First-principles data

DFT-PBE predicts that a two-dimensional (2D) nanosheet of germanium(II) sulfide (at the lattice parameters of GeSe) has a mean electron mass of 0.31 electron masses.

DFT (LDA) gives lead(II) zirconate [Amm2, orthorhombic] a calculated smallest direct gap of 2.706 eV.